Simulation summary

Bi1 Pd4 Se1 [No. 12], Mn(Pd) (next to 1 Bi, 7 Pd and 3 Se), 1 in every 16 substituted | PBEsol | substitution energy E_sub 0.36 eV
Al6 Ba1 Rh1 [No. 123], Si(Al) (next to 5 Al), 1 in every 24 substituted | HSE06 | substitution energy E_sub -0.54 eV